DFT results

compound & symmetry & case & functional & remark & result & experimental value \\
\hline
amorphous InGaZnO4 (cooled at 3 K/ps) & - & Ga atom (bonded to 4 O; 2.65 Å from the defect) at interstitial H (charge -1; as H on metal; nearest metals Ga at 1.7 Å, Zn at 1.9 Å, Ga at 2.4 Å, Ga at 2.6 Å and Ga at 3.2 Å) & r2SCAN & not checked against measurements; a learned potential made the glass; usually not the lowest form at this charge; without the cell's charged background, about 0.2 eV higher per unit of positive charge; with the core hole its sign may differ & Ga 1s XPS binding energy shift (initial-state approximation) referenced to the mean of all Ga sites in the defect-free film 0.18 eV; change in the atom's initial-state Ga 1s binding energy on introducing the defect -0.05 eV & - \\
ε-hafnium dihydride & - & - & r²SCAN+rVV10//rev-vdW-DF2 & not checked against measurements & formation enthalpy -0.6 eV per atom & formation enthalpy -133 kJ/mol (298 K) \\
wurtzite-structure Al$_{0.75}$Sc$_{0.25}$N containing 2.08 at.% magnesium and 2.08 at.% silicon relative to total cations & - & stress-free, one quasi-random Al34Sc12SiMgN48 cell & PBEsol & the same calculation in r2SCAN+rVV10 missed its lab check & optical dielectric constant normal to the c-axis 5.20; out-of-plane optical dielectric constant (parallel to c) 5.48 & - \\
silanol-terminated SiO$_{2}$ (α-cristobalite, (101) face) with 4.9 single ≡Si–OH sites per nm² & - & surface O atom (bonded to H and Si, and to Si of the adsorbate; donating an H bond to O; 0.3 Å below the adsorbate-free surface's top heavy atom) beside intact adsorbed SiH2, coverage 0.61 per nm² & r²SCAN+rVV10 & at best metastable, as a reacted form is lower & O–H bond length 0.98 Å; O–Si bond length 1.69 Å; O(surface)-Si(adsorbate) bond distance 1.97 Å; donated H-bond length (H···O) 2.16 Å & - \\
bare (100)-oriented copper surface & - & ordered monolayer of the carboxylic acid C12H24O2 (R-COOH → RCOO* + ½ H2, R = undecyl), 3.94 molecules per nm², 1 per cell & rev-vdW-DF2 & this kind of calculation missed its lab check; such tilts were far too large & tilt angle of the tails relative to the surface normal 48 degrees & - \\
OH-terminated amorphous TiO$_{2}$ (4.1 OH nm⁻²) & - & pyridine adsorbed, 1.46 nm² cell, gas at 10 Pa & transition-state theory on optB88-vdW//r²SCAN+rVV10 & not checked against measurements; one patch of a glass that a learned potential made & base-10 logarithm of the equilibrium fractional coverage of the intact adsorbate at 250 °C, without reactions -0.6 & - \\
gas-phase reaction YF → Y + F & - & - & ωB97M-V//PBE0-D3(BJ) in PySCF & not checked against measurements & bond dissociation energy at 298 K (as an enthalpy) 665.5 kJ mol⁻¹ & - \\
wurtzite AlN with Ca on 16.7% of the cation sites and V on 8.33% of the cation sites & - & stress-free, one quasi-random Al36Ca8V4N48 cell, single domain & LDA & not checked against measurements & stress-form piezoelectric constant (e33) 1.72 C/m2; stress-form piezoelectric constant (e31) -0.49 C/m2; stress-form piezoelectric constant (e15) -0.42 C/m2; effective thin-film piezoelectric coefficient e$_{31}$,f -1.29 C/m2 & - \\
*CH$_{3}$CH(CH$_{3}$)NCH$_{2}$ → *CH$_{3}$CH(CH$_{3}$)NCH + *H on CoSi$_{2}$(111) (Si-terminated) & - & - & r²SCAN+rVV10//rev-vdW-DF2 & not checked against measurements & ΔE$_{rxn}$ (species adsorbed separately) -0.32 eV & - \\
β-Si3N4(0001) with 6.0 NH2 and 6.0 NH per nm² & - & band of the symmetric N-H stretch of weakly hydrogen-bonded NH2 bonded to Si (3 modes per cell) at the reacting site before the step N-H* + Hf(OMe)4 → N-Hf(OMe)3* + MeOH, 1.5 nm² cell & r²SCAN+rVV10 & such values missed their lab check in r2SCAN+rVV10 & harmonic vibrational frequency (intensity-weighted average) 3499 cm⁻¹; harmonic band position after H → D exchange 2529 cm⁻¹ & - \\
an isolated pair of neutral V and Sr atoms & - & lowest electronic state found, relative to the separate atoms & scalar-relativistic MP2 & not checked against measurements & interaction potential at an internuclear distance of 0.8 Å 313.8 eV; interaction potential at an internuclear distance of 0.9 Å 192.6 eV; interaction potential at an internuclear distance of 1 Å 123.1 eV; interaction potential at an internuclear distance of 1.1 Å 78.85 eV; interaction potential at an internuclear distance of 1.2 Å 50.83 eV; interaction potential at an internuclear distance of 1.4 Å 21.77 eV & - \\
gas-phase reaction SiH3Cl → SiHCl + H2 & - & - & transition-state theory on ωB97M-V//PBE0-D3(BJ) & not checked against measurements & log10 of the HPL rate constant k∞ in s⁻¹ at 200 °C -15.0; log10 of the HPL rate constant k∞ in s⁻¹ at 300 °C -9.9; log10 of the HPL rate constant k∞ in s⁻¹ at 400 °C -6.3 & - \\
amorphous In-Ga-Zn oxide (In:Ga:Zn = 4:2:3) & - & O atom (neighbours Zn at 1.88 Å (which has 4 O), In at 2.05 Å (4 O), In at 2.17 Å (6 O); 2.76 Å from the defect) at interstitial H (charge -1; as H on metal; nearest metals In at 2.0 Å, In at 2.0 Å, In at 2.3 Å, Zn at 3.0 Å and Zn at 3.0 Å) & r2SCAN & such values missed their lab check; a learned potential made the glass; usually not the lowest form at this charge; includes a lasting rearrangement of the glass & nuclear quadrupole coupling constant C_Q of ¹⁷O 3.37 MHz; asymmetry η$_{Q}$ of the quadrupole coupling tensor 0.32 & - \\
ZB Al$_{0.67}$Sc$_{0.33}$N:Be (Be on 18.8% of cation sites, compensating V_N on 6.25% of N sites) & - & stress-free, one quasi-random Al23Sc16Be9N45 cell & PBEsol & not checked against measurements & a lattice parameter 4.484 Å & - \\
reaction Ru(dmpd)2* → Ru(CH3C(CH)CHC(CH2)CH3)(dmpd)* + H* on Ru(0001) precovered with 10.1 H per nm² & - & 1.59 nm² cell, dmpd: 2,4-dimethylpentadienyl & harmonic transition-state theory on RPBE//rev-vdW-DF2 & the barrier may be too high, as the path starts above the reactants' lowest state; the search may have missed a lower arrangement of the layer; any barrier to entering the layer is left out; only an estimate, as no saddle converged; may be too fast, as any rise to the separated fragments isn't counted & log10 of the reactive sticking probability at 300 °C, assuming no blocking by the layer -26.2 & - \\
gas-phase dissociative ionization e⁻ + RuCpCl(CO)2 → RuCpCl(CO)⁺ + CO + 2 e⁻ & - & - & PBE0-D3(BJ)//ωB97X-D3(BJ) & not checked against measurements & thermochemical threshold E$_{th}$(0 K) 9.53 eV & - \\
single copper adatom on a bare InP(110) surface & - & - & PBEsol & the same calculation in r2SCAN+rVV10 missed its lab check on metal adatoms & adatom binding energy relative to the free atom (negative = bound) -2.676 eV & - \\
gas-phase dissociative electron attachment e⁻ + SiCpMe2 → SiMe2 + Cp⁻ & - & - & ωB97M-V//ωB97X-D3(BJ) & not checked against measurements & thermochemical threshold E$_{th}$(0 K) 0.07 eV & - \\
fcc Rh asymmetric Σ75 grain boundary (3 $\bar{4}$ 0)/(2 $\bar{1}$1 10) (52.2°) with interstitial O & - & site ranked 3 of 164 from the most stable by a learned potential, 0.92 solute atoms per nm² & LAK + Landauer transport & the same calculation in r2SCAN missed its lab check on pure metals' clean boundaries & excess specific resistance relative to the clean boundary 0.006 fΩ m²; resistance-area product 0.409 fΩ m²; mean electron reflectance with the (3 $\bar{4}$ 0) grain as the incident side 49.1 %; mean electron reflectance with the (2 $\bar{1}$1 10) grain as the incident side 48.7 %; area-normalised Landauer conductance, G/A 1.196 ×10¹⁵ S/m² & - \\
free-standing α-Al$_{2}$O$_{3}$(01$\bar{1}$2) slab (corundum, R$\bar{3}$c) with 8 cation layers & - & indexed on a 4.8 × 4.8 × 13.0 Å cell, 2×2 cell, bare, doped with 1 Y for Al per 97 Å² cell, dopants in the outermost cation layer & r²SCAN on r²SCAN+rVV10 geometries & not checked against measurements & solution energy (taking up bixbyite Y2O3 and giving off corundum) 0.058 eV per Y; dopant-induced shift in the vacuum-level step ΔE$_{vac}$ (dopant side minus far side) -0.97 eV & - \\
the gas-phase dissociative electron attachment e⁻ + Si(SiMe3)F3 → SiF3 + SiMe3⁻ & - & - & PBE0-D3(BJ)//ωB97X-D3(BJ) & not checked against measurements & thermochemical threshold E$_{th}$(0 K) 2.91 eV & - \\
reaction MoCp2Cl* → MoCp2* + Cl* on Mo(110) & - & - & harmonic transition-state theory on optB88-vdW//rev-vdW-DF2 & the same calculation in rev-vdW-DF2 missed its lab check on barriers; the barrier may be far too high, as the path may not begin at the reactant's lowest pose & log10 k$_{fwd}$ (s⁻¹) at 200 °C 7.9; log10 k$_{fwd}$ (s⁻¹) at 300 °C 8.9; log10 k$_{fwd}$ (s⁻¹) at 400 °C 9.7; log10(k$_{rev}$/s⁻¹) at 300 °C, per site at unit coverages 5.8 & - \\
HfCp(NMe2)3 adsorbed on fluorinated monoclinic HfO2(-111), with 18.3 F per nm² & - & coverage 0.76 per nm², intact & r²SCAN+rVV10 & the surface is metastable, as it has a lower form; a bond of the surface opens & shortest Hf_ads–F_surf bond distance 2.38 Å; shortest N_ads–Hf_surf bond distance 2.12 Å; largest change in hafnium-nitrogen bond length on adsorption 0.272 Å; largest change in hafnium-carbon bond length on adsorption -0.086 Å; largest change in carbon-nitrogen bond length on adsorption 0.051 Å & - \\
the reaction CH3I* → CH3* + I* on Al-terminated θ-CuAl2(001) & - & - & optB88-vdW//rev-vdW-DF2 & not checked against measurements & ΔE$_{rxn}$ (species adsorbed separately) -1.71 eV & - \\
fluorine substituting for oxygen in amorphous indium gallium oxide with In:Ga = 1:2 & - & at an O site originally bonded to Ga at 1.82 Å, In at 2.10 Å, In at 2.21 Å & HSE06 & a learned potential made the glass; not checked against measurements; one site in one model & reaction energy E$_{r}$ for occupying the vacant O site from ½F$_{2}$ (charge state going from 0 to +1, electron chemical potential at the CBM, negative if downhill) -4.24 eV; reaction energy E$_{r}$ for occupying the vacant O site from ½F$_{2}$ (charge state going from +2 to +1, electron chemical potential at the CBM, negative if downhill) -4.88 eV & - \\
gas-phase reaction e + PdBr$_{2}$ → PdBr + Br⁺ + 2e & - & - & PBE0-D3(BJ)//ωB97X-D3(BJ) & not checked against measurements & thermochemical threshold E$_{th}$(0 K) 13.60 eV & - \\
zinc blende GaN with La on 8.33% of the cation sites & - & stress-free, one quasi-random Ga44La4N48 cell & r2SCAN & not checked against measurements & a lattice parameter 4.586 Å & - \\
bare W(110) & - & ordered monolayer of the phosphonic acid C4H11O3P (R-PO(OH)2 → RPO3H* + ½ H2, R = butyl), 4.72 molecules per nm², 1 per cell & rev-vdW-DF2 & this kind of calculation missed its lab check & d$_{SAM}$ (top uncoated-surface atom to top adsorbate atom, excl. H) 7.4 Å & - \\
interstitial N at the coincidence interface of NiAl(110) with Ta-terminated WC-type TaN(0001) & - & one solute atom per 1.51 nm², matched at 13:20 surface cells, rotated by 16.1°, TaN strained by 1.5% and -0.6% & r2SCAN & this method missed its lab check; an idealized interface, with no sites tried inside the TaN; the host has moments that may be an artifact; the conductor would break within itself first & Rice-Wang change in work of separation per solute atom, solute on the NiAl fracture surface (negative if embrittling) 1.02 eV; change in interfacial work of separation ΔW$_{sep}$ per area, solute on the NiAl side after fracture 0.11 J/m^2 & - \\
the gas-phase reaction GaMe2Cl + NH3 → GaMe2(NH2) + HCl & - & - & ωB97M-V//PBE0-D3(BJ) & not checked against measurements & reaction enthalpy change, ΔH$_{rxn}$ (298 K) 85.0 kJ mol⁻¹; reaction free energy at 298 K and 1 bar 85 kJ mol⁻¹; reaction free energy at 500 K and 1 bar 85 kJ mol⁻¹; reaction free energy at 700 K and 1 bar 84 kJ mol⁻¹ & - \\
Lu-doped wurtzite AlN with Lu on 16.7% of cation sites & - & stress-free, one quasi-random Al40Lu8N48 cell, single domain & LDA & not checked against measurements & stress-form piezoelectric constant (e33) 2.01 C/m2; stress-form piezoelectric constant (e31) -0.75 C/m2; stress-form piezoelectric constant (e15) -0.35 C/m2; effective thin-film piezoelectric coefficient e$_{31}$,f -1.67 C/m2 & - \\
LiCaGe$_{2}$ & Pnma, No. 62 & r2SCAN structure, axes b < a < c & r²SCAN + spin-orbit coupling + Boltzmann transport with a constant relaxation time & the same calculation in r2SCAN missed its lab check on Hall coefficients for a constant mean free path; so anisotropic that a polycrystal's value can lie far from the mean & ordinary R$_{H}$ at 295 K (H ∥ a, low-field limit, negative if electron-like) 4.91 ×10⁻¹⁰ m³/C; ordinary Hall coefficient for B ∥ b and ω$_{cτ}$ ≪ 1 at 295 K (R$_{H}$ < 0 for electrons) 14.5 ×10⁻¹⁰ m³/C; ordinary Hall coefficient R$_{0}$ in the low-field limit (T = 295 K, H ∥ c, negative for electrons) 5.32 ×10⁻¹⁰ m³/C; orientationally averaged weak-field ordinary Hall coefficient at 295 K 8.23 ×10⁻¹⁰ m³/C & - \\